gaseous Ti(OMe)3(OSiMe3)⁻, doublet, anion of: trimethoxo(trimethylsiloxo)titanium / ωB97X-D3(BJ) / charge on the Ti atom from Hirshfeld population analysis (HPA) 0.50 e / lowest Hirshfeld charge on a single methoxo ligand -0.36 e / highest Hirshfeld charge on a methoxy ligand -0.35 e / Hirshfeld charge on the trimethylsiloxo ligand -0.44 e / Hirshfeld spin density on Ti 0.89 / lowest Hirshfeld spin density on a single methoxy group 0.02
gaseous Ti(NHMe)(NMe2)3⁻, doublet, anion of: tris(dimethylamido)(methylamido)titanium / ωB97X-D3(BJ) / charge on the Ti atom from Hirshfeld population analysis (HPA) 0.42 e / Hirshfeld charge on the N-methylamido ligand -0.33 e / net charge on each dimethylamido ligand from Hirshfeld population analysis -0.36 e / Hirshfeld spin density on Ti 0.88 / Hirshfeld α−β population summed over the NHMe ligand 0.03 / ρ_spin(Hirshfeld) per NMe₂ ligand 0.03
gaseous Ti(GeH3)(NMe2)3⁻, doublet, anion of: tris(dimethylamido)(germyl)titanium / ωB97X-D3(BJ) / charge on the Ti atom from Hirshfeld population analysis (HPA) 0.35 e / Hirshfeld charge on the germyl ligand -0.43 e / minimum q_Hirshfeld among the NMe₂ ligands -0.32 e / highest sum of Hirshfeld atomic charges within one dimethylamido ligand -0.28 e / Hirshfeld spin density on Ti 0.89 / Hirshfeld spin population on the germyl ligand 0.03